| Crystal | Symmetry | Case | Method | Remark | Result |
|---|---|---|---|---|---|
| InGa<sub>4</sub>As<sub>5</sub> | R3m | (11-20) facet, 4.1 Å thick film | r²SCAN | - | electron affinity 3.60 eV |
| Sn<sub>3</sub>GeO<sub>8</sub> | Cmmm | neutral H interstitial, 24-atom cell, μ<sub>i</sub> = μ<sub>i</sub>(pure element) | PBE | doubtful: it includes the strain energy of another functional's geometry | formation energy 0.83 eV |
| Li3Cd | Fm-3m | (110) surface, 4.7 Å film | PBEsol | - | work function 3.08 eV |
| YBi<sub>2</sub>SbS<sub>6</sub> | Cm | - | PBE+D3(BJ) | - | calculated widest gap near the Fermi level 0.977 eV; calculated gap between filled and empty levels 0.977 eV |
| YSc<sub>3</sub>O<sub>6</sub> | R3 | - | PBEsol | doubtful: it includes the strain energy of another functional's geometry | formation energy -3.60 eV/atom |
| Pd2PtNi12 | C2/m | - | PBE | - | net magnetic moment 0.59 μB/atom |
| zinc-blende SiGe | F-43m | (110) surface, 13.9 Å film, hydrogen-capped | PBE | - | calculated smallest direct gap 0.961 eV |
| δ3-molybdenum mononitride | - | neutral N monovacancy (site 2 of 2), cell size N<sub>atoms</sub> = 32 | r²SCAN | - | density of states within about 0.4 eV of the Fermi level 0.418 states/eV per atom |
| WMoAl10 | P312 | Zn substituting for Al (site 4 of 5), 1 in 40 | WC | - | density of states within about 0.4 eV of the Fermi level 0.194 states/eV per atom |
| CdZn<sub>2</sub>O<sub>3</sub> | P3m1 | neutral O monovacancy (site 4 of 6), cell size N<sub>atoms</sub> = 36 | PBE | - | mean outward shift of the defect site's first shell of neighbours -0.132 Å; largest shift of a host atom 0.479 Å |
| Mg<sub>5</sub>CdO<sub>6</sub> | C2/m | (100) facet, 9.2 Å thick film | PBE | - | ionization energy 4.43 eV |
| ZrMoN2 | P-6m2 | neutral H interstitial, 32-atom cell, from the pure elements | LAK | doubtful: it includes the strain energy of another functional's geometry | formation energy 0.47 eV |
| cadmium chloride (CdCl<sub>2</sub>) | R-3m | 2D form, number of layers: 2 | LDA | doubtful | hole mass (harmonic mean over directions) 1.050 m_e |
| W2MoN3 | P-6m2 | (11-20) surface, 4.3 Å film | PBEsol | - | surface energy 2.31 J/m2 |
| Hf<sub>4</sub>CN | Cmmm | (010) facet, 11.4 Å thick film | r2SCAN+rVV10 | doubtful: it includes the strain energy of another functional's geometry | surface energy 2.58 J/m2 |
| Al<sub>3</sub>InSb<sub>4</sub> | P-43m | - | WC | - | calculated band gap 0.82 eV |
| HfSSe | P-3m1 | 2D form, number of layers: 3 | PBE+D3(BJ) | - | ionization energy 5.69 eV |
| hafnium titanate (HfTiO<sub>4</sub>) | P-42<sub>1</sub>m | neutral Li interstitial, 24-atom cell, μ<sub>i</sub> = μ<sub>i</sub>(pure element) | PET-OMat-S (machine-learned potential) | - | formation energy -1.39 eV |
| MnAu<sub>2</sub> | I4/mmm | - | PBE | doubtful: it includes the strain energy of another functional's geometry | formation energy -0.14 eV/atom |
| PdNi | Pmmn | (100) facet, 8.1 Å thick film | vdW-DF-cx | - | density of states within about 0.2 eV of the Fermi level 1.829 states/eV per atom; spin polarisation near the Fermi level -78.54 %; largest spin moment on one atom 0.929 μB |
| Si7C | P-43m | neutral C vacancy, 32-atom cell, Si-rich | PET-OMAD-S (machine-learned potential) | - | formation energy 2.88 eV |
| V<sub>2</sub>CB | P4/mmm | (110) facet, 6.3 Å thick film | PBE | - | density of states within about 0.2 eV of the Fermi level 0.284 states/eV per atom |
| ScNbGa<sub>2</sub> | - | (110) slab, approx. thickness 8 Å, Hf instead of the outermost Nb | optB88-vdW | - | work function 3.80 eV |
| BaSrZrTiO6 | Pmm2 | - | AM05 | - | calculated band gap 2.49 eV |